DFT-r2SCAN run on Sc₅AsS₄ (Immm), (011) face, top layer half a plane of Sc, then S, Sc, S, Sc and As finished: directionally averaged tensile surface stress = 0.3 N/m
DFT-r2SCAN run on Na₂S₂O₆·2H₂O (Pnma), (010) face, top layer H, then H (out of NaH), O, Na (out of NaH) and 2 O finished: directionally averaged tensile surface stress = -0.2 N/m
DFT-r2SCAN run on Ge5Se6 (C2/m), (10-1) surface, ending in Ge5Se6 over Ge5Se6 finished: directionally averaged tensile surface stress = 0.1 N/m
DFT-r2SCAN run on K₃O₃N (I4cm), (100) face, top layer K, then O finished: directionally averaged tensile surface stress = 0.2 N/m
DFT-r2SCAN run on NbO2 (C2/m), (001) surface, ending in O over Nb finished: directionally averaged tensile surface stress = 0.5 N/m
DFT-r2SCAN run on Ni₂VSn intermetallic (C2/m), (311̄) face, top layer Ni₂VSn, then Ni₂VSn finished: directionally averaged tensile surface stress = 2.8 N/m
r2SCAN+rVV10 run on cerium antimonide CeSb₂ (Cmce), (111) face, top layer Sb, then Sb and Sb finished: directionally averaged tensile surface stress = -0.1 N/m
r2SCAN+rVV10 run on Sc2SbTe (P4/mmm), (100) surface, ending in half a plane of ScTe over ScSb finished: directionally averaged tensile surface stress = 0.9 N/m
r2SCAN+U run on strontium cobalt molybdenum oxide Sr₂CoMoO₆ (C2/m), (201̄) face, top layer half a plane of Co, then O finished: directionally averaged tensile surface stress = -1.4 N/m
r2SCAN+rVV10 run on C₂H₄CuN₈O₂ (P1̄), (101̄) face, top layer H, then N finished: directionally averaged tensile surface stress = 0.0 N/m
DFT-r2SCAN run on hafnium niobium carbide Hf₅NbC₆ (C2/m), (131) face, top layer Hf₅NbC₆, then Hf₅NbC₆ finished: directionally averaged tensile surface stress = 3.2 N/m
r2SCAN+U run on silver iron vanadium oxide AgFeV₂O₇ (P1̄), (100) face, top layer O, then O and AgFe finished: directionally averaged tensile surface stress = 0.2 N/m